Calculated properties

| Compound | Symmetry | Functional | Lowest optical phonon at the zone centre (negative if imaginary) [cm⁻¹] |
|---|---|---|---|
| Pd2Cd3 | P-3m1 | DFT-HSE06 | 80.89 |